Relaxed structures from a DFT study of these cases:
- a Ga vacancy with added 3 H near the interface of amorphous Al2O3 on amorphous InGaZnO4
- a Ga vacancy near the interface of amorphous Al2O3 on amorphous InGaZnO4

They can include metastable forms and reference structures, such as a clean host or a free molecule. Learned potentials proposed many of the starting structures, and made any amorphous part.

A periodic cell (Al52Ga19H3In20O158Zn20), relaxed in r2SCAN:
272
Lattice="11 0 0 0 11 0 0 0 25.6374" pbc="T T T"
O 7.588 9.491 0.217
O 0.292 9.927 0.245
Ga 8.306 3.761 0.315
In 2.579 3.954 0.491
Zn 6.946 0.257 0.687
Zn 3.563 0.542 0.68
O 5.717 7.195 0.662
Ga 5.699 5.307 1.085
O 8.97 5.34 1.093
In 3.585 7.521 1.085
O 1.397 7.725 1.129
In 9.42 9.097 1.061
O 5.858 3.23 1.181
In 10.951 6.154 1.165
O 3.844 5.394 1.307
O 3.082 2.206 1.635
O 9.085 2.676 1.617
Zn 10.988 2.901 1.644
O 3.346 9.813 1.593
O 0.404 0.979 1.745
Zn 1.469 9.639 1.858
O 0.927 4.485 2.175
O 5.813 0.287 2.341
O 9.635 7.545 2.541
O 8.795 10.599 2.478
Ga 5.803 2.116 2.582
O 6.391 5.56 2.876
Zn 8.439 5.815 2.956
Ga 10.369 0.308 3.097
O 4.288 7.701 3.102
Ga 2.834 2.025 3.432
Zn 8.839 2.883 3.518
O 0.394 9.729 3.506
In 4.269 9.883 3.495
O 1.047 6.734 3.707
O 7.162 2.068 3.834
O 4.587 2.678 3.89
Zn 4.988 4.689 3.989
Ga 1.336 4.89 3.964
Ga 10.714 7.982 3.99
O 2.884 0.355 4.143
In 7.376 10.915 4.156
O 9.32 4.56 4.272
Zn 2.865 7.133 4.295
In 6.011 7.321 4.327
O 1.624 3.017 4.351
O 10.096 1.466 4.499
O 6.022 9.386 4.458
O 3.2 5.198 4.556
O 7.9 6.911 5.05
Zn 1.591 10.188 5.055
O 2.957 8.842 5.157
Ga 5.681 2.411 5.523
O 6.159 4.212 5.54
O 8.745 10.067 5.527
Zn 0.079 2.972 5.63
O 10.624 8.122 5.786
O 6.517 0.861 5.948
O 0.826 4.917 5.884
In 8.235 4.994 5.983
O 5.032 6.838 6.164
In 2.759 4.038 6.358
In 9.759 0.557 6.518
O 4.099 2.328 6.587
Zn 0.269 6.54 6.748
In 8.637 8.248 6.657
O 0.811 10.742 6.747
O 9.656 2.664 7.006
In 3.838 8.292 6.988
Zn 2.713 0.937 7.104
O 1.437 2.517 7.145
Zn 5.6 5.43 7.446
O 9.391 6.292 7.4
O 4.096 10.4 7.361
O 1.722 7.676 7.647
In 6.299 10.812 7.702
O 7.372 4.471 7.83
O 7 8.809 7.903
Ga 0.802 9.288 7.929
O 3.93 4.526 8.007
O 8.373 0.435 8.14
In 8.034 2.575 8.519
O 6.02 1.903 8.638
Ga 4.362 2.764 8.561
O 10.074 9.055 8.598
In 0.184 3.083 8.743
Zn 8.528 5.523 9.036
O 3.28 1.221 9.131
O 4.102 8.332 9.109
O 5.825 6.133 9.335
Ga 3.8 10.233 9.272
O 1.889 9.817 9.384
O 10.822 1.156 9.487
O 9.411 3.819 9.648
Zn 2.283 7.508 9.634
In 6.204 8.147 9.779
O 5.614 10.42 9.868
Zn 1.538 0.633 9.991
O 1.662 3.799 9.996
In 9.275 10.918 9.984
Ga 9.978 7.906 10.109
O 8.33 7.049 10.235
O 0.445 6.891 10.331
O 4.528 3.463 10.399
Ga 4.592 5.364 10.436
Zn 6.045 1.345 10.545
O 8.013 1.522 10.582
O 3.046 6.269 10.878
Ga 2.885 2.977 11.185
O 9.74 9.373 11.28
In 1.189 5.268 11.54
O 2.154 1.353 11.671
In 9.207 2.807 11.712
O 3.32 10.017 11.861
H 3.014 10.964 11.895
Zn 7.827 6.287 12.003
O 6.044 8.449 11.951
O 5.548 5.857 12.104
H 5.352 6.82 12.15
O 5.237 1.185 12.248
O 10.986 3.605 12.261
Zn 5.271 10.226 12.268
O 8.167 4.497 12.402
H 3.328 7.029 12.485
O 2.825 4.133 12.59
O 10.11 1.012 12.733
Ga 0.912 1.278 13.03
Ga 9.855 8.991 13.085
O 3.365 7.576 13.302
O 8.423 7.729 13.274
O 0.61 8.318 13.346
Ga 2.345 9.2 13.275
Zn 4.367 4.765 13.433
O 0.542 5.631 13.561
Ga 5.974 1.978 13.683
Ga 6.755 8.411 13.729
O 7.826 2.155 13.764
O 1.534 10.784 13.927
O 5.911 3.784 14.012
Al 0.086 4.001 14.048
Al 7.774 4.03 14.055
O 6.373 10.179 14.062
O 0.985 2.499 14.344
Al 0.672 7.008 14.559
O 9.545 9.942 14.605
In 9.35 1.061 14.79
O 9.461 3.803 14.84
O 7.498 5.579 15.01
O 3.162 9.244 15.055
O 4.17 5.724 15.236
Al 3.713 7.532 15.24
O 5.778 7.616 15.198
O 5.362 1.428 15.383
O 2.042 6.786 15.592
O 10.277 7.249 15.587
Al 2 10.45 15.649
Al 6.249 10.915 15.66
O 3.119 3.425 15.803
Al 5.86 5.716 15.793
O 0.709 4.294 16.03
Al 2.481 5.074 16.032
Al 8.71 6.491 15.987
Al 1.449 2.54 16.072
Al 9.884 8.977 16.067
O 7.88 0.31 16.235
O 2.293 1.019 16.304
O 8.241 8.228 16.35
Al 4.638 2.764 16.39
O 0.522 9.673 16.368
O 10.566 1.889 16.489
Al 9.836 3.585 16.658
O 5.766 4.126 16.743
O 5.577 9.744 16.78
Al 6.566 8.219 16.919
O 8.091 2.83 17.232
O 8.957 5.168 17.17
O 3.978 7.669 17.252
O 6.657 6.396 17.359
Al 7.299 4.358 17.6
O 2.775 10.174 17.674
Al 7.926 1.172 17.775
O 2.534 5.25 17.805
Al 4.231 9.309 17.827
O 4.331 1.966 17.922
O 1.576 2.612 18.043
Al 2.672 1.077 18.135
Al 1.029 9.602 18.078
Al 2.774 6.896 18.325
O 10.349 3.538 18.482
O 10.219 9.115 18.545
O 6.51 0.547 18.638
Al 10.915 1.809 18.614
Al 1.186 4.332 18.624
O 1.408 7.962 18.551
O 6.78 8.512 18.702
O 0.911 0.229 18.815
O 9.35 0.835 18.759
O 0.146 5.769 18.884
Al 7.232 6.797 19.138
Al 9.485 5.065 19.205
O 7.495 4.759 19.317
O 8.97 6.851 19.327
Al 10.722 7.458 19.267
Al 5.149 1.532 19.462
O 4.579 9.353 19.619
Al 9.501 10.317 19.648
Al 6.407 9.981 19.78
O 3.368 0.908 19.875
O 3.492 6.748 19.935
O 1.907 4.264 20.329
O 5.979 6.404 20.345
O 0.475 1.939 20.43
O 6.018 2.817 20.451
O 8.016 10.189 20.506
Al 0.997 0.223 20.708
Al 4.871 7.777 20.739
Al 6.181 4.639 20.782
O 2.092 9.779 20.841
O 5.59 0.366 20.871
O 9.794 4.723 20.937
Al 3.785 10.493 20.936
O 0.132 7.5 20.996
Al 2.975 5.492 21.055
O 10.47 10.386 21.075
Al 1.32 3.021 21.466
O 6.222 8.793 21.455
O 4.402 4.588 21.631
Al 6.617 1.672 21.819
Al 0.076 5.804 21.808
Al 1.686 8.194 21.771
O 3.635 8.252 22.004
O 1.848 6.296 22.15
Al 7.61 9.631 22.134
O 8.286 2.352 22.25
O 7.211 4.869 22.299
Al 8.895 4.207 22.386
O 1.02 0.492 22.525
O 2.713 2.474 22.49
O 0.458 3.992 22.634
O 3.887 10.948 22.753
Al 4.163 3.386 22.915
Al 10.629 10.261 22.866
O 7.001 0.114 23.006
O 9.079 9.092 22.987
O 5.63 2.415 23.126
O 9.805 5.96 23.084
Al 2.488 0.872 23.304
O 0.788 8.878 23.275
O 5.043 6.446 23.604
Al 4.16 7.915 23.636
Al 6.597 5.766 23.712
Al 5.365 10.837 23.743
Al 9.293 7.478 23.764
Al 8.723 1.737 23.874
O 10.019 0.546 24.184
O 9.329 3.557 24.204
O 7.595 7.174 24.196
O 5.375 9.131 24.25
Al 0.116 3.948 24.33
O 4.071 3.486 24.683
O 2.843 8.056 24.767
O 2.162 0.548 24.964
Al 5.727 2.657 25.024
Al 1.059 8.41 25.015
O 6.702 4.612 25.098
O 5.209 0.822 25.227
O 7.518 1.964 25.181
O 1.004 5.166 25.213
O 10.278 7.681 25.23
Al 6.571 8.229 25.205
O 0.597 2.591 25.349
Al 0.458 0.756 25.509

A periodic cell (Al52Ga19H3In20O158Zn20, charge +2), relaxed in r2SCAN:
272
Lattice="11 0 0 0 11 0 0 0 25.6374" pbc="T T T"
O 7.586 9.476 0.229
Ga 8.301 3.743 0.291
O 0.288 9.911 0.252
In 2.586 3.944 0.497
Zn 6.938 0.235 0.698
Zn 3.556 0.528 0.679
O 5.717 7.179 0.675
Ga 5.697 5.289 1.093
O 8.977 5.313 1.095
In 3.584 7.506 1.092
O 1.398 7.712 1.142
In 9.418 9.084 1.067
O 5.858 3.22 1.188
In 10.959 6.141 1.166
O 3.845 5.378 1.333
O 3.081 2.192 1.645
O 9.092 2.705 1.633
Zn 0.006 2.886 1.643
O 3.344 9.803 1.605
O 0.397 0.965 1.748
Zn 1.466 9.626 1.862
O 0.924 4.476 2.188
O 5.821 0.28 2.369
O 8.785 10.599 2.481
Ga 5.795 2.111 2.59
O 9.627 7.528 2.55
O 6.391 5.546 2.893
Zn 8.438 5.804 2.951
Ga 10.364 0.295 3.099
O 4.287 7.691 3.114
Ga 2.83 2.014 3.439
Zn 8.834 2.865 3.532
O 0.385 9.716 3.514
In 4.27 9.877 3.5
O 1.035 6.723 3.733
O 7.144 2.081 3.862
O 4.582 2.682 3.901
Zn 4.971 4.687 3.985
Ga 1.328 4.879 3.974
Ga 10.703 7.974 4
O 2.894 0.351 4.168
In 7.363 10.902 4.153
O 9.318 4.55 4.267
Zn 2.854 7.127 4.289
In 6.014 7.313 4.328
O 1.628 3.009 4.368
O 10.091 1.458 4.502
O 6.01 9.375 4.488
O 3.192 5.196 4.575
Zn 1.589 10.182 5.047
O 7.897 6.9 5.068
O 2.944 8.827 5.167
Ga 5.68 2.395 5.517
O 8.736 10.049 5.524
Zn 0.083 2.95 5.635
O 6.137 4.215 5.576
O 10.618 8.117 5.806
O 0.817 4.9 5.902
O 6.513 0.846 5.956
In 8.252 4.985 5.979
O 5.039 6.827 6.178
In 2.755 4.022 6.364
In 9.746 0.544 6.505
O 4.098 2.306 6.599
Zn 0.263 6.526 6.744
In 8.622 8.239 6.661
O 0.811 10.741 6.745
O 9.651 2.653 7.011
In 3.837 8.275 6.984
Zn 2.698 0.917 7.107
O 1.437 2.506 7.158
Zn 5.608 5.39 7.408
O 9.386 6.276 7.411
O 4.088 10.364 7.393
O 1.717 7.665 7.655
In 6.29 10.786 7.699
O 7.376 4.453 7.827
O 6.991 8.787 7.922
Ga 0.792 9.283 7.911
O 3.941 4.507 8.017
O 8.367 0.416 8.133
In 8.027 2.546 8.524
Ga 4.361 2.729 8.554
O 10.067 9.052 8.588
O 6.016 1.87 8.652
In 0.16 3.067 8.734
Zn 8.519 5.502 9.037
O 3.264 1.2 9.14
O 4.064 8.286 9.141
O 5.832 6.118 9.302
Ga 3.777 10.218 9.301
O 1.868 9.792 9.39
O 10.813 1.155 9.514
Zn 2.277 7.5 9.619
O 9.387 3.801 9.658
In 6.21 8.132 9.797
O 5.597 10.375 9.871
Zn 1.521 0.608 10.008
O 1.618 3.811 10.003
In 9.271 10.896 9.968
Ga 9.986 7.916 10.096
O 8.358 7.028 10.239
O 0.471 6.908 10.306
O 4.51 3.441 10.391
Ga 4.595 5.331 10.39
Zn 6.04 1.303 10.548
O 8.005 1.488 10.586
O 3.026 6.228 10.841
Ga 2.859 2.975 11.147
O 9.752 9.368 11.278
In 1.131 5.28 11.525
O 2.146 1.368 11.674
In 9.182 2.766 11.732
O 3.324 10.018 11.844
H 3.036 10.967 11.894
Zn 7.927 6.297 12.026
O 6.053 8.409 11.959
O 5.51 5.814 12.062
H 5.366 6.787 12.127
O 5.238 1.156 12.247
O 10.934 3.653 12.271
Zn 5.275 10.193 12.29
O 8.168 4.495 12.399
O 2.831 4.19 12.54
H 3.342 7.02 12.495
O 10.132 1.023 12.756
Ga 0.933 1.257 13.059
Ga 9.877 9.003 13.089
O 3.389 7.581 13.294
O 8.448 7.734 13.28
O 0.628 8.321 13.336
Ga 2.361 9.2 13.276
Zn 4.389 4.777 13.425
O 0.551 5.647 13.55
Ga 5.982 1.961 13.673
O 7.836 2.156 13.742
Ga 6.773 8.397 13.744
O 1.556 10.777 13.939
O 5.914 3.771 13.988
Al 0.09 4.028 14.079
Al 7.774 4.032 14.06
O 6.382 10.168 14.059
O 1.059 2.551 14.298
Al 0.685 7.019 14.561
O 9.555 9.938 14.612
In 9.34 1.048 14.799
O 9.459 3.813 14.839
O 7.499 5.582 15.004
O 3.187 9.243 15.044
O 4.184 5.721 15.221
Al 3.731 7.534 15.244
O 5.789 7.614 15.205
O 5.37 1.425 15.372
O 2.059 6.789 15.584
O 10.289 7.245 15.589
Al 2.029 10.44 15.666
Al 6.248 10.907 15.659
O 3.131 3.431 15.798
Al 5.867 5.725 15.806
O 0.716 4.303 16.001
Al 2.492 5.078 16.028
Al 8.72 6.486 15.985
Al 1.461 2.544 16.057
Al 9.896 8.973 16.079
O 7.877 0.309 16.233
O 2.304 1.024 16.294
O 8.251 8.222 16.348
O 10.581 1.897 16.439
Al 4.647 2.761 16.384
O 0.538 9.663 16.363
Al 9.83 3.578 16.656
O 5.779 4.123 16.729
O 5.587 9.739 16.785
Al 6.582 8.22 16.93
O 8.102 2.827 17.229
O 8.965 5.167 17.172
O 3.985 7.665 17.25
O 6.664 6.393 17.367
Al 7.305 4.354 17.602
O 2.782 10.169 17.654
Al 7.93 1.169 17.777
O 2.527 5.25 17.801
Al 4.24 9.305 17.831
O 4.34 1.965 17.914
O 1.579 2.608 18.034
Al 2.683 1.079 18.127
Al 1.037 9.597 18.073
Al 2.782 6.893 18.324
O 10.358 3.531 18.474
O 10.219 9.107 18.529
O 6.518 0.545 18.642
Al 10.931 1.803 18.632
Al 1.202 4.318 18.632
O 1.41 7.955 18.552
O 9.367 0.829 18.744
O 6.796 8.509 18.711
O 0.924 0.222 18.814
O 0.155 5.755 18.917
Al 7.236 6.791 19.146
Al 9.48 5.047 19.215
O 7.504 4.755 19.319
O 8.983 6.843 19.337
Al 10.726 7.456 19.252
Al 5.155 1.534 19.459
O 4.585 9.349 19.62
Al 9.505 10.311 19.642
Al 6.416 9.979 19.785
O 3.375 0.908 19.866
O 3.5 6.741 19.931
O 1.919 4.248 20.331
O 0.481 1.929 20.434
O 5.984 6.399 20.353
O 6.016 2.818 20.453
O 8.025 10.193 20.512
Al 1.009 0.208 20.708
Al 4.877 7.775 20.744
Al 6.181 4.634 20.79
O 2.114 9.773 20.844
O 5.594 0.365 20.872
O 9.789 4.703 20.945
Al 3.802 10.505 20.934
Al 2.987 5.481 21.046
O 0.147 7.482 20.991
O 10.489 10.351 21.063
Al 1.333 3.005 21.473
O 6.224 8.795 21.458
O 4.404 4.585 21.645
Al 6.614 1.667 21.82
Al 0.07 5.768 21.824
Al 1.711 8.203 21.783
O 3.638 8.22 22.016
O 1.837 6.294 22.124
Al 7.616 9.626 22.138
O 8.283 2.338 22.248
O 7.208 4.858 22.306
Al 8.88 4.178 22.392
O 1.021 0.479 22.522
O 2.72 2.457 22.496
O 0.475 3.991 22.636
O 3.895 10.934 22.756
Al 4.166 3.375 22.924
Al 10.632 10.247 22.864
O 7.012 0.11 23.017
O 9.086 9.078 22.984
O 5.632 2.402 23.135
O 9.804 5.952 23.085
Al 2.491 0.853 23.306
O 0.792 8.864 23.274
O 5.043 6.431 23.632
Al 6.6 5.754 23.72
Al 4.165 7.905 23.651
Al 9.291 7.468 23.771
Al 5.371 10.826 23.751
Al 8.708 1.701 23.868
O 10.018 0.525 24.181
O 9.331 3.54 24.197
O 7.597 7.161 24.208
Al 0.118 3.928 24.331
O 5.378 9.12 24.26
O 4.074 3.474 24.693
O 2.841 8.04 24.774
O 2.159 0.527 24.965
Al 5.725 2.641 25.032
Al 1.059 8.398 25.021
O 6.705 4.6 25.106
O 5.214 0.807 25.241
O 7.525 1.954 25.195
O 1.008 5.146 25.217
O 10.28 7.664 25.237
Al 6.571 8.215 25.215
O 0.593 2.571 25.351
Al 0.454 0.738 25.506

A periodic cell (Al52Ga19H3In20O158Zn20, charge +4, net moment 2 μB), relaxed in r2SCAN:
272
Lattice="11 0 0 0 11 0 0 0 25.6374" pbc="T T T"
Ga 8.269 3.692 0.1
O 7.578 9.424 0.234
O 0.268 9.88 0.243
In 2.6 3.928 0.485
Zn 3.483 0.509 0.649
Zn 6.799 0.088 0.733
O 5.724 7.172 0.712
Ga 5.692 5.263 1.064
In 0.003 6.118 1.131
In 3.576 7.484 1.102
O 1.405 7.696 1.125
In 9.419 9.052 1.056
O 5.79 3.154 1.159
O 8.997 5.172 1.168
O 3.849 5.355 1.336
O 3.003 2.151 1.65
Zn 0.087 2.858 1.625
O 9.126 2.974 1.626
O 3.319 9.817 1.62
O 0.243 0.943 1.712
Zn 1.45 9.597 1.832
O 0.925 4.477 2.184
O 5.776 0.184 2.435
O 9.702 7.452 2.502
O 8.765 10.51 2.529
Ga 5.776 2.048 2.555
O 6.423 5.468 2.839
Zn 8.511 5.772 3.038
Ga 10.343 0.23 3.136
O 4.28 7.706 3.113
Ga 2.826 1.978 3.454
O 0.418 9.69 3.506
In 4.233 9.865 3.509
Zn 8.829 2.832 3.555
O 7.175 1.999 3.742
O 1.175 6.749 3.735
O 4.594 2.626 3.888
Ga 1.386 4.9 3.937
Zn 4.999 4.646 3.961
Ga 10.779 7.917 3.951
In 6.099 7.266 4.088
In 7.345 10.867 4.183
O 2.895 0.348 4.271
O 9.365 4.47 4.335
O 1.641 3.011 4.356
O 10.091 1.445 4.499
Zn 2.969 7.098 4.484
O 3.236 5.151 4.58
O 5.939 9.328 4.659
O 7.977 6.87 4.872
Zn 1.611 10.053 5.058
O 3.055 8.814 5.299
Ga 5.69 2.385 5.493
O 6.188 4.166 5.52
O 8.747 10.088 5.547
Zn 0.005 3.024 5.55
O 10.633 8.092 5.744
O 0.804 4.893 5.845
O 6.657 0.943 5.968
In 8.209 4.976 5.976
O 5.172 6.719 5.966
In 2.706 3.973 6.299
In 9.793 0.565 6.532
In 8.628 8.234 6.539
O 4.114 2.338 6.584
In 4.716 8.596 6.627
Zn 0.151 6.449 6.718
O 0.829 10.706 6.727
Zn 2.675 0.891 6.934
O 9.649 2.685 7.013
O 1.428 2.486 7.117
O 4.302 10.565 7.236
Zn 5.623 5.379 7.307
O 9.263 6.306 7.359
O 6.815 8.772 7.624
In 6.449 10.899 7.724
O 1.33 7.473 7.85
Ga 0.738 9.206 7.838
O 7.324 4.494 7.856
O 3.905 4.489 7.993
O 8.438 0.47 8.195
Ga 4.329 2.584 8.51
In 8.015 2.614 8.507
O 9.996 9.083 8.511
O 6.028 1.874 8.695
In 0.146 3.056 8.685
O 4.243 8.353 8.784
O 3.252 1.102 9.053
Zn 8.478 5.577 9.069
Ga 3.884 10.232 9.065
Zn 2.515 7.674 9.293
O 1.977 9.706 9.274
O 10.893 1.139 9.442
O 5.654 6.075 9.398
O 9.377 3.851 9.646
Ga 4.163 5.143 9.747
In 6.219 8.082 9.662
O 5.673 10.317 9.842
Zn 1.565 0.497 9.947
O 1.552 3.831 10.003
Ga 9.842 7.993 10.003
In 9.328 0.015 10.069
O 8.125 7.232 10.091
O 4.336 3.376 10.319
Zn 6.058 1.21 10.567
O 7.997 1.563 10.602
O 2.805 6.237 10.551
O 10.529 6.535 10.838
Ga 2.75 2.947 11.193
O 9.84 9.415 11.21
H 3.297 6.5 11.388
In 0.883 5.14 11.549
O 2.099 1.293 11.644
In 9.021 2.972 11.681
O 3.355 9.898 11.929
H 3.048 10.841 11.872
Zn 8.838 6.484 12.053
O 6.033 8.339 12.092
H 5.349 7.656 12.19
O 5.243 1.149 12.261
O 10.879 3.372 12.361
O 8.218 4.746 12.425
O 2.666 4.202 12.53
Zn 5.237 10.213 12.499
O 4.134 6.522 12.679
O 10.125 0.556 12.785
Ga 0.841 1.253 13.012
Ga 9.999 9.475 13.107
O 8.632 8 13.248
O 0.635 8.377 13.338
Ga 2.27 9.273 13.326
O 3.538 7.451 13.415
O 0.272 5.623 13.544
Ga 6.014 2.05 13.626
O 7.874 2.26 13.628
O 5.882 3.882 13.84
Zn 4.05 4.486 13.772
Ga 6.976 8.389 13.909
Al 7.76 4.166 14.033
O 1.604 10.856 13.977
O 6.431 10.153 14.087
Al 0.012 3.97 14.159
O 0.869 2.421 14.377
Al 0.566 7.024 14.526
O 9.591 9.999 14.829
In 9.336 1.094 14.855
O 9.383 3.777 14.927
O 7.521 5.679 15.006
O 3.206 9.218 14.988
O 5.803 7.636 15.249
O 5.369 1.473 15.304
O 4.181 5.755 15.377
O 2.037 6.772 15.426
Al 3.744 7.547 15.411
O 3.16 3.469 15.656
O 10.306 7.251 15.71
Al 2.089 10.474 15.69
Al 6.225 10.948 15.663
Al 5.891 5.762 15.826
O 0.743 4.302 15.951
Al 2.449 5.102 16.042
Al 1.415 2.534 16.08
Al 8.73 6.51 16.07
O 7.814 0.417 16.237
O 2.353 1.071 16.3
O 8.228 8.242 16.348
Al 9.95 8.984 16.258
Al 4.647 2.775 16.366
O 0.654 9.632 16.358
O 10.554 1.906 16.547
Al 9.73 3.547 16.747
O 5.817 4.115 16.662
O 5.575 9.76 16.783
Al 6.583 8.242 16.964
O 8.92 5.159 17.216
O 8.064 2.837 17.348
O 3.933 7.708 17.29
O 6.637 6.403 17.405
O 2.833 10.209 17.638
Al 7.26 4.371 17.659
Al 7.894 1.17 17.827
O 2.5 5.277 17.796
O 4.35 2.015 17.904
Al 4.271 9.337 17.888
O 1.59 2.642 18.02
Al 2.695 1.116 18.134
Al 1.102 9.614 18.064
Al 2.767 6.896 18.39
O 10.188 9.11 18.383
O 10.354 3.54 18.506
Al 10.911 1.799 18.613
O 1.417 7.983 18.584
O 6.481 0.529 18.672
Al 1.174 4.336 18.654
O 6.762 8.527 18.735
O 0.938 0.23 18.791
O 9.348 0.805 18.751
O 0.135 5.773 18.87
Al 9.475 5.076 19.232
Al 7.226 6.809 19.186
O 8.97 6.877 19.329
Al 10.727 7.456 19.251
O 7.468 4.798 19.359
Al 5.141 1.548 19.459
Al 9.492 10.271 19.602
O 4.581 9.369 19.665
Al 6.405 9.992 19.834
O 3.414 0.911 19.852
O 3.506 6.732 19.967
O 1.913 4.257 20.333
O 0.48 1.918 20.411
O 5.991 2.856 20.423
O 5.985 6.438 20.41
O 8.031 10.164 20.515
Al 0.98 0.201 20.695
Al 6.168 4.667 20.808
Al 4.864 7.788 20.786
O 2.107 9.786 20.834
O 5.624 0.397 20.93
O 9.784 4.7 20.942
O 0.15 7.496 20.97
O 10.488 10.299 21.012
Al 3.778 10.508 20.954
Al 2.975 5.477 21.091
Al 1.307 3.007 21.459
O 6.204 8.833 21.498
O 4.402 4.578 21.673
Al 6.59 1.751 21.758
Al 0.075 5.798 21.804
Al 1.691 8.177 21.765
O 3.621 8.243 22.027
Al 7.641 9.591 22.139
O 1.841 6.289 22.162
O 8.254 2.299 22.258
O 7.204 4.824 22.314
Al 8.901 4.16 22.405
O 0.977 0.459 22.509
O 2.696 2.43 22.473
O 0.458 3.977 22.624
Al 10.631 10.193 22.825
O 3.876 10.934 22.764
Al 4.141 3.336 22.912
O 9.095 9.041 22.968
O 7.114 0.087 23.112
O 5.604 2.336 23.133
O 9.821 5.977 23.053
Al 2.447 0.836 23.294
O 0.794 8.843 23.27
Al 6.595 5.744 23.702
O 5.058 6.462 23.652
Al 4.153 7.918 23.654
Al 5.371 10.825 23.725
Al 8.463 1.334 23.766
Al 9.299 7.447 23.763
O 9.95 0.427 24.147
O 9.314 3.676 24.18
O 7.61 7.126 24.222
Al 0.097 3.906 24.312
O 5.385 9.126 24.254
O 4.054 3.425 24.68
O 2.851 8.055 24.793
O 2.098 0.506 24.949
Al 5.684 2.584 25.034
Al 1.064 8.383 25.005
O 6.671 4.594 25.104
O 7.517 1.925 25.186
O 1.028 5.095 25.212
O 10.274 7.62 25.245
Al 6.552 8.172 25.198
O 5.198 0.759 25.256
O 0.518 2.528 25.323
Al 0.372 0.705 25.46
